Simulation summary

crystal, symmetry, system, method, work function [eV]
ScZr4N4, C2/m, (101) surface plane, r2SCAN, 2.93